Crystal & Symmetry & Case & Method & Remark & Substitutional energy [eV] \\
\hline
Pd2AgSn & P4/mmm & Pt_Pd (next to 8 Pd and 4 Sn), on 1 of 16 sublattice sites & HSE06 & doubtful: it includes the strain energy of another functional's geometry & 0.15 \\
Y3Pd2Sn3 & P31m & Co substituting for Pd, 1 in 6 & PET-OMat-S (machine-learned potential) & - & 1.54 \\
Ag2ZnSnS3Te & P1 & Cl substituting for Te, 1 in 5 & PBEsol & - & -0.87 \\
Zr5Pb3O & P63/mcm & Cl_O, on 1 of 4 sublattice sites & LDA & doubtful: it includes the strain energy of another functional's geometry & 2.94 \\